Computed values

When the band of the Si-O stretch of OH bonded to Si (one mode per cell) at the reacting site after the step O-H* + SiPh(OMe)3 → O-SiPh(OMe)2* + MeOH on amorphous SiO₂ with 4.1 OH/nm² (1.5 nm² cell) is calculated with DFT-PBEsol (remark: not checked against measurements; one small patch, and a learned potential made the glass; the product may have lower forms), the infrared intensity (per cell, field normal to the surface) is 34 km/mol.
We ran rev-vdW-DF2 on the band of the symmetric Si-Cl stretch of Cl bonded to Si (mixed with the skeletal bend at Si bonded to C, two Cl and N; one mode per cell) at the reacting site after the step N-H* + Si(nPr)Cl3 → N-Si(nPr)Cl2* + HCl on β-Si₃N₄(0001) with 6.0 NH₂/nm² and 6.0 NH/nm² (1.5 nm² cell) (remark: not checked against measurements; the product may have lower forms; less sure, as it couples to atoms that were held) and found that its infrared intensity (per cell, field normal to the surface) is 9.1 km/mol.
We ran DFT-PBEsol on the band of the Si-Cl stretch of Cl bonded to Si (mixed with the antisymmetric Si-C stretch of C bonded to four Si; 2 modes per cell) at the reacting site after the step SiH2Cl2(g) → SiH2Cl* + Cl* (at the two atoms of one dimer (bare Si and bare C)) on Si(001)-2×1 with adsorbed H on all spectator sites (2.4 nm² cell) (remark: not checked against measurements; the product may have lower forms; less sure, as it couples to atoms that were held) and found that its infrared intensity (per cell, field normal to the surface) is 20 km/mol.
We ran DFT-PBEsol on the band of the wag of CH2 bonded to C and N (mixed with the umbrella of CH3 bonded to C; 2 modes per cell) at the reacting site before the step O-SiH2(NEt2)* + H2O → O-SiH2(OH)* + HNEt2 (earlier: SiH2(NEt2)2 binds at O-H and loses NEt2 as HNEt2) on amorphous InGaZnO₄ with 6.9 OH/nm² (1.2 nm² cell) (remark: not checked against measurements; one small patch, and a learned potential made the glass; rough, from few k-points) and found that its infrared intensity (per cell, summed over both in-plane directions) is 30 km/mol.
When the band of the Mo-O stretch of O bonded to Mo (one mode per cell) at the reacting site after the step O-H* + O-MoO2Cl* → (O)2MoO2* + HCl (earlier: MoO2Cl2 binds at O-H and loses Cl as HCl) on hydroxylated (001) surface of monoclinic HfO₂ with 7.6 bridging OH groups per nm² (1.1 nm² cell) is calculated with r2SCAN+rVV10 (remark: not checked against measurements; the product may have lower forms), the infrared intensity (per cell, field normal to the surface) is 120 km/mol.